DFT results

At the LDA level, MnFe5Al4 [P4/mmm] shows a net spin moment of 0.36 μB/atom.
At the HSE06+D3(BJ) level, C₄Cl₃CoO₄Ge [R3, No. 146] shows an atomic volume of 19.5 Å³ per atom.
According to PBEsol, ZnHg2SSe2 [Cmc21] has a lowest q = 0 optical phonon frequency ν_opt (minus sign if imaginary) of 24.99 1/cm.
According to r2SCAN, Y₂W [I4/mmm, No. 139] (under an applied pressure of 8 GPa) has an atomic volume of 23.4 Å³ per atom.
According to HSE06, Hf₂GeSiO₈ [P2/m, No. 10] (in the Hf₂SnSiO₈ lattice) has a theoretical smallest valence-to-conduction band gap at the same k-point of 3.149 eV.
According to SOGGA, Ca₂GeS₃ [C2/c, No. 15] (remark: doubtful: it includes the strain energy of another functional's geometry) has a formation enthalpy of -1.48 eV atom⁻¹.
According to PET-MAD-S 1.6+D3(BJ) (machine-learned potential), IAtCl2 [P-1] has a formation enthalpy of -0.37 eV atom⁻¹.
At the PBEsol level, cubic antiperovskite Ca₃GeO [Pm3̄m, No. 221] (+3% biaxial strain parallel to (001), zero out-of-plane strain) shows a 589 nm reflectivity of 38.79 %, a refractive index at a wavelength of 589 nm of 3.315, an optical constant k at λ = 589 nm of 1.744, a refractive index at a wavelength of 193 nm of 0.839 and an optical constant k at λ = 193 nm of 1.570.